First-principles data

1. trigonal Cl6GaPbTl [P3, #143]: DFT (LDA) formation energy -1.25 eV atom⁻¹
2. rhombohedral AuTe2Y [R3m, #160]: HSE06+D3(BJ) formation energy -0.78 eV atom⁻¹
3. monoclinic Ag4CuZn [C2/m, #12]: PET-MAD-S 1.6 (machine-learned potential) formation energy 0.04 eV atom⁻¹
4. stannite Ag2GeS4Zn: DFT (r2SCAN) formation energy -0.47 eV atom⁻¹ [experiment: Ag2GeS4Zn (phase not stated): formation enthalpy -449.2 kJ/mol (298 K)]